Simulation summary

formula & space group & case & theory & remark & result \\
\hline
C18H18CoN4O6 & P-1 & - & HSE & - & calculated band gap 3.17 eV \\
PtBaAs & No. 109 & - & r2SCAN+rVV10 & - & minimum platinum–arsenic bond distance d_min 2.51 angstrom; minimum barium–platinum bond distance d_min 3.34 angstrom \\
SnCaF₆ & No. 149 & - & r²SCAN & - & elastic constant C11 40.3 GPa; elastic constant C12 19.9 GPa; elastic constant C13 31.2 GPa; elastic constant C33 77.7 GPa; elastic constant C44 40.4 GPa; elastic constant C15 10.0 GPa \\
V6MoFe5 & Immm & - & r²SCAN & - & spontaneous magnetization 0.27 T; electron spin polarisation at εF 35 % \\
GaCu₃ & No. 221 & - & r²SCAN & - & cell volume per atom 12.1 Å3/atom \\
ZnBaP₂O₇ & No. 2 & - & r²SCAN & - & K/G 1.88; vl 4.91 km/s; shear-wave speed cs 2.74 km/s; mean sound velocity vm 3.05 km/s; Debye temperature TD 385 K; κ_min 1.0 W/(m K) \\
rock-salt ErSb & Fm-3m & - & r2SCAN+rVV10 & - & unscreened free-carrier plasma energy ħω_p 2.44 eV; ħω of the lowest plasmon 15.57 eV; solar absorptance at zero transmittance 60 %; light transmittance τv of a 10 nm layer 35 %; mean ε2 over 800–2500 nm (interband only, no Drude term) 8.4 \\
BiY₅ & No. 65 & - & r²SCAN & - & E_f -0.25 eV atom⁻¹ \\
Y₄SiN₃ & No. 194 & - & r²SCAN & - & spectral reflectance R(λ) at 450 nm 30 %; spectral reflectance R(λ) at 550 nm 35 %; spectral reflectance R(λ) at 633 nm 44 %; spectral reflectance R(λ) at 650 nm 46 % \\
Bi(HSeO3)(SeO3) & Cmc21 & - & HSE & - & calculated band gap 5.08 eV \\
TlNa₃F₆ & No. 148 & - & r2SCAN shifted to the HSE06 gap & - & direct-transition absorption onset at α = 1 × 10⁴ cm⁻¹ 6.06 eV; calculated absorption onset energy minus bandgap 0.47 eV; direct-transition absorption onset at α = 10 × 10⁴ cm⁻¹ 6.38 eV; α at 589 nm (direct transitions only) 0.00 per μm; photovoltaic efficiency limit of a 0.5 μm film from direct optical transitions 0.0 % \\
Zn₂Rh₅NiB₂ & No. 127 & - & r²SCAN & - & minimum rhodium–boron bond distance d_min 2.11 angstrom; minimum nickel–rhodium bond distance d_min 2.51 angstrom; minimum zinc–boron bond distance d_min 2.55 angstrom \\
PtAgLiF₆ & No. 163 & - & r²SCAN & - & Ag 4d orbital occupancy per atom 9.9; mean energy of the filled silver 4d states measured from the valence band edge -0.75 eV; Pt 5d orbital occupancy per atom 7.4; mean energy of the filled platinum 5d states measured from the valence band edge -4.00 eV; F 2p orbital occupancy per atom 5.6; mean energy of the filled fluorine 2p states measured from the valence band edge -4.51 eV \\
Zn₄PdIr₂ & No. 139 & - & r²SCAN & - & ρλ along the worst axis 31.2 ×10⁻¹⁶ Ω m² \\
La₄GeSbTe₂ & No. 10 & - & r2SCAN+rVV10 & - & band center ε_5s − EF of occupied Te states -11.84 eV; Te 5p orbital occupancy per atom 4.5; band center ε_5p − EF of occupied Te states -3.59 eV \\
YSb₃S₆ & No. 11 & 121Sb Mössbauer spectrum & r2SCAN+rVV10 & - & average Mössbauer isomer shift (IS) referenced to InSb -5.74 mm/s \\
InAu₂CaBa & No. 119 & - & r²SCAN & - & Fermi-level DOS including spin-orbit effects 0.56 per eV per atom \\
PtMgY₄ & No. 216 & - & r²SCAN & metallic, and in good metals electrons carry most of the heat & K/G 2.45; vl 3.88 km/s; shear-wave speed cs 1.99 km/s; mean sound velocity vm 2.23 km/s; Debye temperature TD 219 K; κ_min 0.48 W/(m K) \\
Zr₂MgSc & No. 25 & - & r²SCAN & - & wavelength at the reflectance minimum 440 nm; reflectance R(λ_dip) 54 % \\
Al₂CuPt₄Y & No. 166 & - & r²SCAN & - & spectral reflectance R(λ) at 450 nm 53 %; spectral reflectance R(λ) at 550 nm 65 %; spectral reflectance R(λ) at 633 nm 66 %; spectral reflectance R(λ) at 650 nm 67 % \\
USeBr & No. 2 & - & r2SCAN+rVV10 shifted to the HSE06 gap & - & 589 nm refractive index along an indicatrix axis inclined at 54° to b 2.68; refractive index at 589 nm at 20° to the c axis 2.93; 589 nm refractive index along an indicatrix axis inclined at 36° to b 3.02 \\
PbGeTe₂ & No. 166 & - & r2SCAN shifted to the HSE06 gap+SOC & - & refractive index in the long-wavelength limit 7.02; optical dielectric constant 49.3; n at 589 nm 4.07; zero-frequency electronic birefringence Δn(0) 0.564; 589 nm birefringence 0.001; direct-transition absorption onset at α = 1 × 10⁴ cm⁻¹ 0.33 eV \\
TaBaCsSe₄ & No. 11 & - & r2SCAN+rVV10 & - & mean energy of the filled selenium 4p states measured from the valence band edge -1.67 eV \\
Al₄NiSrSi₂ & No. 123 & - & r²SCAN & - & imaginary part of the interband dielectric function at 0.5 eV 22; imaginary part of the interband dielectric function at 0.75 eV 22; imaginary part of the interband dielectric function at 1 eV 18; imaginary part of the interband dielectric function at 1.25 eV 20; imaginary part of the interband dielectric function at 1.5 eV 21; imaginary part of the interband dielectric function at 2 eV 23 \\